First-principles data

## [Ce(C3H3O4)(H2O)7]³⁺ dissolved in water, tricapped trigonal prismatic, singlet, ligand bound by 2 carboxyl O, protonated at carboxyl O; ligand, in any protonation state: malonate
ωB97M-V/SMD//B3LYP-D4 with 12 explicit outer waters results
total intrinsic atomic orbital charge on the outer waters: 0.92 e

## aqueous [Te(HO2)2(OH)2(H2O)], square pyramidal, singlet, ligand bound by 2 O, protonated at O ×2; ligand, in any protonation state: peroxide
ωB97M-V/SMD//B3LYP-D4 with 12 explicit outer waters results
total intrinsic atomic orbital charge on the outer waters: 0.04 e

## aqueous [CeF3(H2O)4], pentagonal bipyramidal, doublet
ωB97M-V/SMD//B3LYP-D4 with 12 explicit outer waters results
total intrinsic atomic orbital charge on the outer waters: -0.10 e

## aqueous [Co(H3SiO4)(OH)(H2O)4]⁺, octahedral, singlet, ligand bound by 1 O, protonated at O ×3; ligand, in any protonation state: silicate
ωB97M-V/SMD//B3LYP-D4 with 12 explicit outer waters results
total intrinsic atomic orbital charge on the outer waters: 0.40 e

## aqueous species VF3(OH)(H2O)2⁻, octahedral, triplet
ωB97M-V/SMD//B3LYP-D4 with 12 explicit outer waters results
total intrinsic atomic orbital charge on the outer waters: -0.22 e

## aqueous species Ge(C9H6NO)(OH)4⁻, octahedral, singlet, ligand bound by 1 phenolic O and 1 ring N; ligand, in any protonation state: 8-hydroxyquinolinate
ωB97M-V/SMD//B3LYP-D4 with 12 explicit outer waters results
total intrinsic atomic orbital charge on the outer waters: -0.36 e

## aqueous [RuO3(C2H5NO2)(H2O)], trigonal bipyramidal, triplet, ligand bound by 1 amine N, protonated at carboxyl O; ligand, in any protonation state: glycinate
ωB97M-V/SMD//B3LYP-D4 with 12 explicit outer waters results
total intrinsic atomic orbital charge on the outer waters: 0.09 e

## [Ti(C7H4O3)(OH)4]²⁻ dissolved in water, octahedral, singlet, ligand bound by 1 carboxyl O and 1 phenolic O; ligand, in any protonation state: salicylate
ωB97M-V/SMD//B3LYP-D4 with 12 explicit outer waters results
total intrinsic atomic orbital charge on the outer waters: -0.55 e

## [Ru(C2H8N2)(OH)(H2O)3]⁺ cation in water, octahedral, singlet, ligand bound by 2 amine N; ligand, in any protonation state: ethylenediamine
ωB97M-V/SMD//B3LYP-D4 with 12 explicit outer waters results
total intrinsic atomic orbital charge on the outer waters: 0.00 e

## aqueous [La(C6H5O2)(H2O)7]²⁺ ion, dodecahedral, singlet, ligand bound by 1 phenolic O, protonated at phenolic O; ligand, in any protonation state: catecholate
ωB97M-V/SMD//B3LYP-D4 with 12 explicit outer waters results
total intrinsic atomic orbital charge on the outer waters: 0.38 e

## aqueous [Zn(C2H8N2)3]²⁺ ion, octahedral, singlet, ligand bound by 6 amine N; ligand, in any protonation state: ethylenediamine
ωB97M-V/SMD//B3LYP-D4 with 12 explicit outer waters results
total intrinsic atomic orbital charge on the outer waters: 0.09 e

## [MoO(SO4)(OH)(H2O)3](aq), octahedral, doublet, ligand bound by 1 sulfuryl O; ligand, in any protonation state: sulfate
ωB97M-V/SMD//B3LYP-D4 with 12 explicit outer waters results
total intrinsic atomic orbital charge on the outer waters: 0.30 e

## aqueous [Zn(C7H3NO4)(H2O)3], octahedral, singlet, ligand bound by 2 carboxyl O and 1 ring N; ligand, in any protonation state: dipicolinate
ωB97M-V/SMD//B3LYP-D4 with 12 explicit outer waters results
total intrinsic atomic orbital charge on the outer waters: 0.10 e

## [Ga(C5H7O2)2(H2O)2]⁺ cation in water, octahedral, singlet, ligand bound by 4 carbonyl O; ligand, in any protonation state: acetylacetonate
ωB97M-V/SMD//B3LYP-D4 with 12 explicit outer waters results
total intrinsic atomic orbital charge on the outer waters: 0.14 e

## aqueous [BaF(H2O)7]⁺, dodecahedral, singlet
ωB97M-V/SMD//B3LYP-D4 with 12 explicit outer waters results
total intrinsic atomic orbital charge on the outer waters: 0.24 e